Simulation summary

Compound  Symmetry  System  Method  Remark  Result
MgVO3  Cmcm  Al substituting for Mg, 1 in 6  HSE  -  theoretical gap between filled and empty levels 1.765 eV; net spin moment of the cell 7 μB; largest spin moment on one atom 1.516 μB
ZrSeTe  P2₁/m  Br-for-Te substitution, 12.5% Br substitution  BEEF-vdW  -  theoretical gap between filled and empty levels 0.000 eV
Sr6SeTe5  C2/m  Bi substituting for Te (site 1 of 3), 1 in 15  DD-RSH-CAM  -  theoretical gap between filled and empty levels 1.188 eV; net spin moment of the cell 1 μB; largest spin moment on one atom 0.357 μB
MgB₄  Pnma  Cu-for-B substitution (6-fold site), 1 out of 32  HSE  doubtful: the k-mesh, or the interpolation on it, may be too coarse  theoretical gap between filled and empty levels 0.000 eV
CrAs₂  Pnn2  neutral O interstitial, cell size N_atoms = 36  HSE  -  theoretical gap between filled and empty levels 0.000 eV
In3AlN4  Pm  neutral In vacancy (site 6 of 6), 32-atom cell  LDA  -  theoretical gap between filled and empty levels 0.000 eV
In₃AlP₂Sb₂  Cmm2  neutral P self-interstitial, cell size N_atoms = 32  GGA-PBEsol  -  theoretical gap between filled and empty levels 0.000 eV
ordered Sn₀.₂₅Si₀.₇₅  P4̄m2  Al-for-Sn substitution (site 2 of 2), 16.7% Al substitution  BEEF-vdW  -  theoretical gap between filled and empty levels 0.000 eV
Ga5AlPSb5  P1  neutral P-on-Ga antisite (site 3 of 5), 24-atom cell  GGA-PBEsol  -  theoretical gap between filled and empty levels 0.000 eV
ordered Cd₀.₅Hg₀.₅Te  Pm  Al-for-Hg substitution (site 1 of 3), 1 out of 6  BEEF-vdW  -  theoretical gap between filled and empty levels 0.000 eV
stannite Cu₂HgSiTe₄  I4̄2m  Bi-for-Hg substitution, 1 out of 5  PBE0  -  theoretical gap between filled and empty levels 1.247 eV; net spin moment of the cell 1 μB; largest spin moment on one atom 0.282 μB
rhombohedral LaGaO₃  -  vanadium-for-Ga substitution, 1 out of 8  HSE  -  theoretical gap between filled and empty levels 3.083 eV; net spin moment of the cell 2 μB; largest spin moment on one atom 1.816 μB
Cr₅Al  Cmmm  Ge-for-Al substitution, 1 out of 4  LDA (VWN)  doubtful: the moment doesn't fit the electron count, so bands are partly filled on this k-mesh  theoretical gap between filled and empty levels 0.000 eV
ordered InAs₀.₅Sb₀.₅  Pm  -  HSE  -  theoretical gap between filled and empty levels 0.051 eV
vysotskite (PdS)  P42/m  -  SCAN+rVV10  -  theoretical gap between filled and empty levels 0.197 eV
Cd4Hg4S5Te3  Pm  Zn substituting for Cd (site 1 of 4), 1 in 8  r2SCAN+D3(BJ)+SOC  -  theoretical gap between filled and empty levels 0.000 eV
MnSn2O2Cl2  -  Te substituting for Cl in a sheet, 1 in 10  HSE12  not the ground state  theoretical gap between filled and empty levels 0.784 eV; net spin moment of the cell 24 μB; largest spin moment on one atom 4.581 μB
RbLaTl₂Br₆  R3  Se-for-Br substitution (2-fold site), 16.7% Se substitution  CAM-B3LYP  -  theoretical gap between filled and empty levels 4.094 eV; net spin moment of the cell 1 μB; largest spin moment on one atom 0.764 μB
CaFeO2Cl  C2/m  neutral Fe vacancy, 30-atom cell  GAM  not the ground state  theoretical gap between filled and empty levels 0.000 eV
Hg₃S₂Se  Cm  In-for-Hg substitution (next to 3 S and 1 Se), 1 out of 18  r2SCAN+SOC  -  theoretical gap between filled and empty levels 0.000 eV
AgCd₂GaSe₄  Pm  Si-for-Ga substitution, 1 out of 4  HSE  -  theoretical gap between filled and empty levels 0.000 eV
In6NAs5  Cm  Sn substituting for As (site 2 of 3), 1 in 15  mBEEF  -  theoretical gap between filled and empty levels 0.000 eV
VP₂O₇  C2/c  -  HSE  -  theoretical gap between filled and empty levels 4.109 eV; largest spin moment on one atom 0.797 μB
Al₂O₃  Cm  neutral Al vacancy defect, cell size N_atoms = 30  DD-RSH-CAM  -  theoretical gap between filled and empty levels 3.526 eV; net spin moment of the cell 3 μB; largest spin moment on one atom 0.785 μB
HfPt₂S₃Se₃  -  N-for-S substitution (site 2 of 3) in a sheet, 1 out of 9  GGA-PBEsol  -  theoretical gap between filled and empty levels 0.000 eV
24R-SiC  R3m  Ge substituting for C (site 3 of 8), 12.5% Ge  SCAN  -  theoretical gap between filled and empty levels 0.000 eV
zinc-blende HgSe  F-43m  Sn substituting for Se, 12.5% Sn  LC-ωPBE  -  theoretical gap between filled and empty levels 0.000 eV
ordered PbS₀.₂₅Se₀.₇₅  Pmm2  neutral S self-interstitial, cell size N_atoms = 32  LDA  -  theoretical gap between filled and empty levels 0.061 eV
SrBi₂O₆  P6₃/mcm  neutral Bi vacancy defect, cell size N_atoms = 36  optB86b-vdW  -  theoretical gap between filled and empty levels 0.000 eV
Fr₂KNiF₆  I4/mmm  neutral Ni self-interstitial, cell size N_atoms = 30  HSE  -  theoretical gap between filled and empty levels 0.000 eV; net spin moment of the cell 7 μB; largest spin moment on one atom 1.785 μB
CuIn₃P₂S₂  P4̄m2  Bi-for-S substitution, 1 out of 8  HSE  -  theoretical gap between filled and empty levels 0.000 eV
Cu₂ZnGeTe₄  I4̄2m  Sc-for-Ge substitution, 1 out of 4  r²SCAN  -  theoretical gap between filled and empty levels 0.000 eV